With DFT-r2SCAN, we obtain for Cu5PtCo (space group R3m) a density of 11.13 g/cm³, a mean distance to the nearest neighbour of 2.532 Å, a lattice constant a of 2.591 Å, a lattice constant c of 44.01 Å and a mean distance from the Cu site to its 12 nearest neighbours of 2.575 Å.
Calculations on K2ZrTaN6 (space group P4/mmm) (P4/mmm order with 67% unlike pairs) with DFT-r2SCAN yield a density of 4.806 g/cm³ and a mean distance to the nearest neighbour of 2.247 Å.
Calculations on Zn2Be2NaP3 (space group R3m) (R3m order with 67% unlike pairs) with DFT-HSE06 yield a density of 3.278 g/cm³, a mean distance to the nearest neighbour of 2.329 Å, a lattice constant a of 3.836 Å and a lattice constant c of 63.13 Å.
With DFT-PBEsol, we obtain for CrZr4CN4 (space group I4mm) a density of 6.972 g/cm³, a mean distance to the nearest neighbour of 2.174 Å, a lattice constant a of 3.208 Å, a lattice constant c of 22.45 Å and a mean distance from the Zr site to its 6 nearest neighbours of 2.272 Å.
With DFT-r2SCAN, we obtain for AuMnZr6 (space group Pmmm) a density of 8.067 g/cm³ and a mean distance to the nearest neighbour of 2.901 Å.
Calculations on OsSrF6 (space group R-3m) with DFT-PBEsol yield a density of 6.099 g/cm³, a mean distance to the nearest neighbour of 2.033 Å, a lattice constant a of 7.231 Å, a lattice constant c of 7.068 Å and a mean distance from the Sr site to its 12 nearest neighbours of 2.713 Å.
Calculations on LuAgS2 (space group R-3m) with DFT-r2SCAN yield a density of 6.962 g/cm³, a mean distance to the nearest neighbour of 2.718 Å, a lattice constant a of 3.909 Å, a lattice constant c of 18.76 Å and a mean distance from the Lu site to its 6 nearest neighbours of 2.690 Å.
Calculations on BiAu2TlCl6 (space group R-3) with DFT-r2SCAN yield a density of 5.559 g/cm³, a mean distance to the nearest neighbour of 2.551 Å and a lattice constant a of 7.317 Å.